clean (100) surface of TiN, reaction [C2H3O2]* + MoCp2H2 → H* + [C2H3O2]MoH(C5H5)2* (MoCp2H2 = bis(cyclopentadienyl)dihydridomolybdenum) at a full inhibitor layer of acetic acid (bound by AcOH → C2H3O2* + ½ H2; 5.6 per nm²), supercell area 1.78 nm², p_gas = 10 Pa by transition-state theory on optB88-vdW//r2SCAN+rVV10 (remark: not checked against measurements; a higher saddle may lie on the way; an unconfirmed saddle; with estimated vibrations) => Arrhenius activation energy of the reaction from the adsorbed state at 250 °C 3.13 eV, base-10 logarithm of the unimolecular rate constant from the adsorbed state in s⁻¹ at 250 °C -17.9, log10 of the rate constant of the reverse reaction in s⁻¹ at 250 °C 2.2, log10 of the gross forward rate per site in s⁻¹ at 250 °C, not corrected for the reverse reaction -25.6
the reaction Ti(cyclo[CCHCHCHCHCH])* → Ti* + cyclo[CCHCHCHCHCH]* on Al-terminated Al3Ti(110) by r2SCAN+rVV10//rev-vdW-DF2 (remark: the same calculation in rev-vdW-DF2 missed its lab check; may include the slab's own magnetism; the saddle has no imaginary mode on a rigid slab; the program warned about an electronic state) => forward barrier E_a,fwd, referenced to the adsorbed reactant 1.91 eV
alpha-quartz SiO2 in P3221, Pt on Si's site, charge +1, spin 1/2, about C2 symmetry, nucleus: Si with 4 O at 1.59 to 1.68 Å, 3.15 Å from the atom with the most spin, mean of 2 alike by DD-PBE0 on HSE06 geometries (remark: the ground state is unsure; the isotropic part lacks core polarization) => ²⁹Si isotropic hyperfine coupling constant 11.2 MHz, anisotropic ²⁹Si hyperfine constant b (A∥ = a + 2b) -0.26 MHz
GaN, vacant nitrogen site adjacent to iron incorporated on the gallium sublattice, charge 0, spin 2, about Cs symmetry, nucleus: Ga with 4 N at 1.92 to 1.96 Å, 3.16 Å from the atom with the most spin, mean of 4 alike by r2SCAN on HSE06 geometries (remark: the isotropic part lacks core polarization; in a test radical the isotropic part was over 25% off the all-electron value) => ⁶⁹Ga isotropic hyperfine coupling 10.3 MHz, axial hyperfine coupling constant b of ⁶⁹Ga (with A∥ = a + 2b) 0.97 MHz
the reaction Ru(C2H5)Cp(CO)2* → Ru(C2H5)Cp(CO)* + CO* on Ru(0001) precovered with 3.1 C2H5 per nm², 1.59 nm² cell by r2SCAN+rVV10//rev-vdW-DF2 (remark: the same calculation in rev-vdW-DF2 missed its lab check on clean surfaces' barriers; the barrier may be too high, as the path starts above the reactants' lowest state) => forward barrier E_a,fwd, referenced to the adsorbed reactant 0.63 eV, transition-state energy relative to the gas-phase reactant -2.62 eV, transition-state destabilisation relative to the clean surface, both energies referenced to the gas (positive = less stable) 0.55 eV
gaseous GaMe2Ph, name: dimethyl(phenyl)gallium by ωB97X-D3(BJ) => ZPE 4.429 eV
a free-standing (10-10) film of 6 cation layers cut from wurtzite (P63mc) AlN, bare by r2SCAN+rVV10 (remark: not checked against measurements) => interlayer spacing between cation layers 1 and 2 (numbered from the surface, averaged over both faces) 2.614 Å, interlayer spacing between cation layers 2 and 3 (numbered from the surface, averaged over both faces) 2.675 Å, interlayer spacing between cation layers 3 and 4 (numbered from the surface, averaged over both faces) 2.682 Å
decomposition of adsorbed Mo(NH3)Cl to adsorbed MoCl and NH3 over the Mo/N-terminated (001) surface of β-Mo2N by harmonic transition-state theory on optB88-vdW//rev-vdW-DF2 (remark: the same calculation in rev-vdW-DF2 missed its lab check on barriers; the program warned about an electronic state) => log₁₀(k_−1/s⁻¹), reverse step, per site with θ = 1 for each reacting adsorbate, T = 300 °C 4.2